DFT results

Task: estimate the r2SCAN+SOC result for Hf2TiMoN2 [Amm2].
Answer: density of states within about 0.4 eV of the Fermi level 0.497 states/eV per atom

Task: estimate the HSE06+D3(BJ) result for Se substituting for S (site 1 of 4) in Zr2TiVS8 [P-3m1] (1 in 24).
Answer: calculated gap between filled and empty levels 0.000 eV, net spin moment of the cell 3 μB and largest spin moment on one atom 1.512 μB

Task: estimate the r2SCAN result for a PtCuAl3(11-20) slab [P3m1] (6.3 Å film).
Answer: mean distance to the nearest neighbour 2.483 Å, distance between the film's outermost nuclei 4.364 Å and shortest distance between two atoms 2.448 Å

Q: What does HSE06 give for a neutral missing Al atom (site 1 of 2) in Al2TaNbO8 [C2] (24-atom cell)?
A: The calculated widest gap near the Fermi level is 1.827 eV, the calculated gap between filled and empty levels is 0.609 eV, the net spin moment of the cell is 3 μB and the largest spin moment on one atom is 0.720 μB.

Task: estimate the r2SCAN result for a TlCdInBr6(11-20) slab [P312] (3.5 Å film).
Answer: surface energy 0.1 J/m2

Task: estimate the PBEsol result for Sr3PSb [Pmmn].
Answer: hole mass (harmonic mean over directions) 0.692 m_e, shear modulus (Hill average) 22.40 GPa, Young's modulus (Hill average) 55.97 GPa, highest zone-centre vibration of the computed cell 226.0 cm⁻¹, Poisson's ratio (Hill average) 0.249 and longitudinal speed of sound in a polycrystal 4.020 km/s

Task: estimate the TASK result for Na3Li3ZnNi2O6 [P31m].
Answer: net moment 0.3 μB/atom

Task: estimate the PET-OMat-S (machine-learned potential) result for a neutral In-on-K antisite (site 1 of 2) in K3In2Br5 [I4/mmm] (30-atom cell, from the pure elements).
Answer: defect formation energy 2.2 eV